Calculated properties

formula, case, theory, shortest bond length C-H [Å], longest bond length C-H [Å], bond length C-C [Å], height above the adsorbate-free surface's top heavy atom [Å]
bare Cu(111) slab, "C atom (bonded to 3 H and C; one of 2 alike) of intact adsorbed 3-hexyne, adsorbed at an areal density of 0.67/nm²", r2SCAN+rVV10, 1.09, 1.10, 1.53, 3.3